At the r²SCAN level, cubic CoGaHfNi in F-43m, No. 216 shows a net spin moment of 0.49 Bohr magnetons per atom.
According to r²SCAN, hexagonal Al9FeMg in P63/mmc, No. 194 has a net spin moment of 0.00 Bohr magnetons per atom.
According to r2SCAN+U, monoclinic BF5Mn in C2/c, No. 15 has a net spin moment of 0.00 Bohr magnetons per atom.
According to r²SCAN, tetragonal CeMgSn2 in I-42m, No. 121 has a net spin moment of 0.25 Bohr magnetons per atom.